Relaxed structures from a DFT study of MgZnO2 (Pmc21) with Cl on 1.56% of the O sites (6.6×10²⁰ cm⁻³); ordered alloy, periodic array of neutral dopants, site beside 2 Mg and 2 Zn, at the undoped r2SCAN lattice

They can include metastable forms, forms that only their symmetry keeps from distorting, and reference structures, such as a clean host or a free molecule. Many lattices were held, and may come from another functional.

A doped cell (1 Cl, 32 Mg, 63 O and 32 Zn atoms), relaxed in r2SCAN on the undoped crystal's lattice:
128
Lattice="6.5291 0 10.3053 6.5291 0 -10.3053 6.5291 11.228 0" pbc="T T T"
Zn 8.476 2.048 -7.838
Mg 13.058 9.945 -7.835
Mg 9.812 4.71 -7.717
Zn 11.4 7.442 -7.723
O 8.183 3.803 -7.13
O 9.778 6.548 -7.1
O 11.398 9.324 -7.119
Cl 6.529 0.95 -6.997
Zn 11.424 3.741 -5.16
Mg 9.807 0.958 -5.149
Zn 8.165 3.751 -5.131
Mg 9.789 6.578 -5.135
Mg 13.058 6.571 -5.145
Zn 11.43 9.349 -5.125
Zn 14.686 9.349 -5.125
O 9.8 4.703 -4.552
O 8.155 7.481 -4.567
O 11.426 7.465 -4.551
O 9.792 10.312 -4.569
Mg 6.529 0.951 -4.482
O 4.84 1.89 -4.497
O 8.219 1.89 -4.497
O 6.529 4.693 -4.539
O 13.058 10.239 -4.443
Zn 11.449 1.868 -2.59
Mg 6.529 4.669 -2.567
Mg 9.799 4.672 -2.585
Mg 13.058 4.659 -2.598
Zn 8.154 7.479 -2.582
Zn 11.419 7.46 -2.567
Zn 14.697 7.46 -2.567
Mg 9.785 10.254 -2.6
Mg 16.331 10.254 -2.6
Zn 4.787 1.925 -2.503
Zn 8.271 1.925 -2.503
Mg 13.058 10.162 -2.476
O 6.529 0.913 -2.156
O 3.228 0.888 -1.972
O 9.83 0.888 -1.972
O 4.891 3.786 -1.966
O 8.167 3.786 -1.966
O 11.426 3.753 -2.007
O 6.529 6.533 -1.964
O 9.783 6.528 -1.967
O 13.058 6.52 -1.966
O 11.387 9.339 -1.959
O 14.73 9.339 -1.959
O 8.157 9.363 -2.004
Mg 6.529 0.963 -0.115
Mg 3.264 0.928 -0.019
Mg 9.794 0.928 -0.019
Mg 13.058 0.952 0.004
Zn 4.894 3.771 0.025
Zn 8.164 3.771 0.025
Zn 11.427 3.774 -0.032
Zn 14.69 3.774 -0.032
Mg 6.529 6.574 0.003
Mg 9.793 6.573 -0.002
Mg 13.058 6.566 0.004
Mg 16.323 6.573 -0.002
Zn 8.182 9.347 -0.034
Zn 11.402 9.345 0.027
Zn 14.714 9.345 0.027
Zn 17.934 9.347 -0.034
O 4.905 1.853 0.528
O 8.153 1.853 0.528
O 13.058 10.333 0.533
O 1.647 1.871 0.564
O 11.411 1.871 0.564
O 3.256 4.704 0.62
O 6.529 4.708 0.621
O 9.803 4.704 0.62
O 13.058 4.69 0.607
O 4.897 7.477 0.596
O 8.161 7.477 0.596
O 11.426 7.465 0.597
O 14.69 7.465 0.597
O 6.529 10.293 0.574
O 9.779 10.309 0.627
O 16.337 10.309 0.627
Zn 4.952 1.876 2.528
Zn 8.106 1.876 2.528
Zn 11.111 2.048 2.467
Mg 13.058 10.28 2.523
Mg 6.529 4.666 2.59
Mg 9.775 4.71 2.588
Mg 13.058 4.668 2.575
Zn 8.188 7.442 2.583
Zn 11.44 7.487 2.587
Zn 14.677 7.487 2.587
Mg 9.799 10.261 2.594
Mg 16.317 10.261 2.594
O 4.892 3.748 3.144
O 8.166 3.748 3.144
O 11.444 9.374 3.147
O 14.673 9.374 3.147
O 3.325 0.916 3.178
O 6.529 0.906 3.162
O 9.733 0.916 3.178
O 11.404 3.803 3.176
O 6.529 6.538 3.185
O 9.809 6.548 3.205
O 13.058 6.525 3.188
O 8.189 9.324 3.186
Mg 6.529 0.95 5.133
Zn 8.163 3.741 5.145
Zn 11.44 9.36 5.141
Zn 14.676 9.36 5.141
Mg 9.78 0.958 5.156
Zn 11.422 3.751 5.174
Mg 9.798 6.578 5.171
Mg 13.058 6.567 5.156
O 4.909 1.862 5.732
O 8.149 1.862 5.732
O 6.529 4.694 5.738
O 11.432 7.481 5.738
O 9.795 10.312 5.737
O 9.787 4.703 5.753
O 8.161 7.465 5.754
O 13.058 10.319 5.756
Zn 8.138 1.868 7.716
Mg 9.788 4.672 7.72
Zn 11.433 7.479 7.724
Mg 13.058 10.275 7.723
O 6.529 0.912 8.346
O 8.161 3.753 8.298
O 9.804 6.528 8.338
O 11.43 9.363 8.302

A doped cell (1 Cl, 32 Mg, 63 O and 32 Zn atoms), relaxed in r2SCAN on the undoped crystal's lattice:
128
Lattice="6.5291 0 10.3053 6.5291 0 -10.3053 6.5291 11.228 0" pbc="T T T"
Mg 9.793 4.676 -7.715
Zn 11.426 7.483 -7.708
Mg 13.059 10.264 -7.708
Zn 8.161 1.876 -7.216
O 6.498 0.896 -7.055
O 8.161 3.799 -7.077
O 9.793 6.538 -7.11
O 11.423 9.368 -7.143
Zn 11.423 3.749 -5.171
Mg 13.06 6.575 -5.164
Zn 11.428 9.348 -5.16
Mg 6.489 0.918 -5.078
Mg 9.834 0.918 -5.078
Zn 8.161 3.807 -5.066
Mg 9.796 6.576 -5.141
Zn 14.69 9.35 -5.132
O 4.878 1.871 -4.57
O 8.161 1.857 -4.618
O 8.161 7.475 -4.559
O 11.43 7.472 -4.562
O 9.79 10.304 -4.585
O 6.508 4.709 -4.522
O 9.815 4.709 -4.522
O 13.053 10.283 -4.515
Zn 4.906 1.888 -2.599
Zn 8.161 1.873 -2.592
Zn 11.416 1.888 -2.599
Mg 6.519 4.667 -2.553
Mg 9.803 4.667 -2.553
Mg 13.038 4.673 -2.626
Zn 8.161 7.474 -2.569
Zn 11.423 7.481 -2.579
Zn 14.69 7.478 -2.578
Mg 9.788 10.236 -2.632
Mg 13.057 10.253 -2.551
Mg 16.324 10.253 -2.551
O 3.276 0.889 -2.03
O 6.53 0.916 -1.986
O 9.793 0.916 -1.986
O 4.884 3.753 -1.983
O 8.161 3.75 -2.005
O 11.439 3.753 -1.983
O 6.527 6.535 -1.959
O 9.796 6.535 -1.959
O 13.057 6.525 -1.97
O 8.161 9.366 -1.995
O 11.413 9.366 -1.979
O 14.69 9.355 -1.969
Mg 3.541 0.775 -0.128
Mg 12.781 0.775 -0.128
Zn 14.69 4.141 -0.147
Mg 6.576 0.963 -0.008
Mg 9.746 0.963 -0.008
Zn 4.903 3.749 0.004
Zn 11.419 3.749 0.004
Zn 8.161 3.763 -0.004
Mg 6.535 6.572 0.011
Mg 9.788 6.572 0.011
Mg 13.035 6.616 -0.004
Mg 16.346 6.616 -0.004
Zn 8.161 9.344 -0.009
Zn 11.443 9.32 0.008
Zn 17.937 9.32 0.008
Zn 14.69 9.357 0.019
O 4.946 1.86 0.586
O 8.161 1.887 0.588
O 11.377 1.86 0.586
O 3.289 4.747 0.615
O 6.528 4.7 0.6
O 9.795 4.7 0.6
O 13.034 4.747 0.615
O 4.91 7.47 0.606
O 8.161 7.475 0.593
O 11.413 7.47 0.606
O 14.69 7.469 0.587
O 6.517 10.265 0.625
O 9.805 10.265 0.625
O 13.053 10.322 0.595
O 16.328 10.322 0.595
Cl 1.632 1.914 0.655
Zn 4.904 1.866 2.587
Zn 8.161 1.877 2.579
Zn 11.419 1.866 2.587
Mg 6.528 4.662 2.573
Mg 9.794 4.662 2.573
Mg 13.059 4.676 2.59
Zn 8.161 7.49 2.581
Zn 11.425 7.483 2.597
Zn 14.69 7.479 2.583
Mg 9.793 10.264 2.598
Mg 13.056 10.276 2.574
Mg 16.324 10.276 2.574
O 4.888 3.752 3.146
O 11.434 3.752 3.146
O 14.69 9.367 3.138
O 6.534 0.918 3.174
O 9.789 0.918 3.174
O 8.161 3.758 3.151
O 6.531 6.532 3.175
O 9.791 6.532 3.175
O 13.059 6.538 3.195
O 8.161 9.372 3.183
O 11.429 9.368 3.162
O 3.295 0.896 3.25
Mg 6.538 0.954 5.143
Mg 9.784 0.954 5.143
Zn 8.161 3.748 5.136
Zn 11.429 3.749 5.134
Mg 9.792 6.575 5.141
Zn 11.423 9.348 5.146
Zn 14.69 9.346 5.122
Mg 13.056 6.576 5.164
O 4.916 1.871 5.736
O 8.161 1.867 5.734
O 6.525 4.701 5.725
O 9.798 4.701 5.725
O 8.161 7.465 5.743
O 11.421 7.472 5.743
O 13.062 10.304 5.72
O 9.798 10.283 5.79
Zn 8.161 1.864 7.712
Mg 9.813 4.673 7.679
Zn 11.429 7.481 7.727
Mg 13.064 10.236 7.673
O 6.518 0.889 8.276
O 8.161 3.777 8.26
O 9.795 6.525 8.336
O 11.439 9.366 8.327
